First-principles data

Within PBEsol, the (11-20) facet of Pb2CGe (#160) (slab thickness = 4.1 Å) is found to have an electron affinity of 4.00 eV.
The (010) surface of BAlN2 (Pmn21) (15.1 Å film) was studied in PBEsol, where its electron affinity equals 4.60 eV.
The (11-20) facet of indium aluminum oxide InAlO3 (#160) (slab thickness = 9.7 Å) was studied in HSE06@PBE, where its electron affinity equals 4.00 eV.
A sheet of Janus SnSSe (P3m1) (5 layers) was studied in r2SCAN (remark: doubtful), where its electron affinity equals 5.07 eV.
The (111) facet of vacancy-ordered double perovskite PbCs2Cl6 (slab thickness = 18.8 Å) was studied in PBE, where its electron affinity equals 5.46 eV.
An atomically thin sheet of BiSb3Te6 was studied in r2SCAN, where its electron affinity equals 4.33 eV.
A sheet of AlCl3 was studied in WC, where its electron affinity equals 2.66 eV.
The (100) facet of zirconium titanium oxide ZrTiO4 (#4) (slab thickness = 9.9 Å) was studied in HSE06, where its electron affinity equals 4.20 eV.